Simulation summary

crystal, space group, method, result
MgRuSn, Imma, r2SCAN, nearest-neighbour Mg–Ru distance 2.70 Å; nearest-neighbour Ru–Sn distance 2.70 Å
Tl2CuUBr8, P2/m, r²SCAN+U, nearest-neighbour Cu–Br distance 2.27 Å; nearest-neighbour U–Br distance 2.71 Å; nearest-neighbour Tl–Br distance 3.23 Å
Co2NiIr, P2/m, r2SCAN, Co–Co nearest-neighbor distance 2.54 Å; nearest-neighbour Ni–Ir distance 2.54 Å
Ti3Ni4Sb4, I-42m, r2SCAN, nearest-neighbour Ti–Ni distance 2.47 Å; nearest-neighbour Ni–Sb distance 2.51 Å
CrCoP2, Pmc21, r2SCAN, nearest-neighbour Co–P distance 2.22 Å; nearest-neighbour Cr–P distance 2.30 Å
Rb2ScNpTe4, P2/m, r²SCAN+rVV10, nearest-neighbour Sc–Te distance 2.99 Å; nearest-neighbour Np–Te distance 3.14 Å; nearest-neighbour Rb–Te distance 3.55 Å
Cs2Rb2KCuSb2, R-3m, r²SCAN+rVV10, nearest-neighbour Cu–Sb distance 2.49 Å; nearest-neighbour Rb–Sb distance 3.63 Å; nearest-neighbour Cs–Cu distance 3.66 Å; nearest-neighbour Rb–K distance 3.85 Å
Li4GeSe4, Cmcm, r2SCAN, nearest-neighbour Ge–Se distance 2.35 Å; nearest-neighbour Li–Se distance 2.47 Å
Zr2Co2Ge2C, C2/m, r2SCAN, nearest-neighbour Co–C distance 1.79 Å; nearest-neighbour Co–Ge distance 2.29 Å; nearest-neighbour Zr–C distance 2.43 Å
Ca5(PO4)3Cl, P63/m, r2SCAN, nearest-neighbour P–O distance 1.53 Å; nearest-neighbour Ca–O distance 2.29 Å; nearest-neighbour Ca–Cl distance 2.98 Å
La5Ru2Te2, Cmce, r²SCAN+rVV10, nearest-neighbour La–Ru distance 2.88 Å; nearest-neighbour La–Te distance 3.36 Å
Cs2Mg3NpF12, R-3m, r²SCAN+U, nearest-neighbour Mg–F distance 1.94 Å; nearest-neighbour Np–F distance 2.19 Å; nearest-neighbour Cs–F distance 3.24 Å
BaCuAsS3, Pbam, r2SCAN, nearest-neighbour As–S distance 2.26 Å; nearest-neighbour Cu–S distance 2.34 Å; nearest-neighbour Ba–S distance 3.08 Å
CaIrP, I41md, r2SCAN, nearest-neighbour Ir–P distance 2.28 Å; nearest-neighbour Ca–Ir distance 3.00 Å
Sc10C3Sb4, I4/mmm, r2SCAN, nearest-neighbour Sc–C distance 2.24 Å; nearest-neighbour Sc–Sb distance 2.99 Å
NiSiF6, P-31c, r²SCAN+U, nearest-neighbour Si–F distance 1.70 Å; nearest-neighbour Ni–F distance 2.02 Å
W2MnB2, Immm, r2SCAN, B–B nearest-neighbor distance 1.83 Å; nearest-neighbour Mn–B distance 2.13 Å; nearest-neighbour W–B distance 2.33 Å
LaCo3P2, C2/m, r2SCAN, nearest-neighbour Co–P distance 2.17 Å; nearest-neighbour La–P distance 2.95 Å
Mg2Ag7, Cmcm, r2SCAN, Ag–Ag nearest-neighbor distance 2.85 Å; nearest-neighbour Mg–Ag distance 2.85 Å
TiNbVAl, F-43m, r2SCAN, nearest-neighbour Nb–V distance 2.76 Å; nearest-neighbour Ti–Al distance 2.76 Å; nearest-neighbour Ti–Nb distance 2.76 Å
Y2Rh3Al, R-3m, r2SCAN, nearest-neighbour Rh–Al distance 2.53 Å; nearest-neighbour Y–Rh distance 2.86 Å
Y3Cu4Al2, C2/m, r2SCAN, nearest-neighbour Cu–Al distance 2.49 Å; nearest-neighbour Y–Cu distance 2.81 Å
Rb2BeHfSe4, Fddd, r²SCAN+rVV10, nearest-neighbour Be–Se distance 2.30 Å; nearest-neighbour Hf–Se distance 2.48 Å; nearest-neighbour Rb–Se distance 3.51 Å
Rh2RuIrSe8, P2/m, r2SCAN, nearest-neighbour Ru–Se distance 2.47 Å; nearest-neighbour Ir–Se distance 2.49 Å; nearest-neighbour Rh–Se distance 2.49 Å
La6Pt2AuN, P21/c, r2SCAN, nearest-neighbour La–N distance 2.49 Å; nearest-neighbour La–Pt distance 2.93 Å; nearest-neighbour La–Au distance 2.98 Å
Er2Co3Ge5, C2/c, r2SCAN, nearest-neighbour Co–Ge distance 2.28 Å; nearest-neighbour Er–Ge distance 2.86 Å
SrFeAl11, C2/m, r2SCAN, nearest-neighbour Fe–Al distance 2.57 Å; Al–Al nearest-neighbor distance 2.59 Å; nearest-neighbour Sr–Al distance 3.29 Å
La6GeTe5, C2/m, r²SCAN+rVV10, nearest-neighbour La–Ge distance 3.04 Å; nearest-neighbour La–Te distance 3.22 Å
YAgZn11, C2/m, r2SCAN, Zn–Zn nearest-neighbor distance 2.54 Å; nearest-neighbour Ag–Zn distance 2.57 Å; nearest-neighbour Y–Zn distance 3.14 Å
Sr2Au3InGa4, P-4m2, r2SCAN, nearest-neighbour Au–Ga distance 2.55 Å; nearest-neighbour In–Ga distance 2.74 Å; nearest-neighbour Sr–Ga distance 3.38 Å
Hf2ZrAg, P4/mmm, r2SCAN, nearest-neighbour Hf–Ag distance 2.99 Å; nearest-neighbour Hf–Zr distance 3.13 Å
CsAg2MoCl8, P-1, r²SCAN+U+rVV10, nearest-neighbour Mo–Cl distance 2.36 Å; nearest-neighbour Ag–Cl distance 2.51 Å; nearest-neighbour Cs–Cl distance 3.37 Å